Calculated properties

According to RPBE//r²SCAN+rVV10, the reaction O-AlMeCl* + H2O + H2O → O-AlCl(OH)* + CH4 + H2O (co-reactant's ligand exchange; following O-H* + AlMe2Cl → O-AlMeCl* + CH4; the grafted Al is bonded to one O and one OH of the surface) on hydroxylated α-cristobalite SiO$_{2}$(101) with 4.9 single silanols per nm² (1.63 nm² simulation cell) (remark: not checked against measurements) has a co-adsorption energy of both molecules before reaction, negative if bound of -1.11 eV, an energy of the separated products relative to the separated reactants of -0.63 eV, an energy of reaction from isolated reactants to isolated products, at the best site identified of -1.50 eV, a product-complex energy relative to the separated reactants (products adsorbed, not yet desorbed) of -1.84 eV and a combined desorption energy of both gas-phase products of 1.21 eV.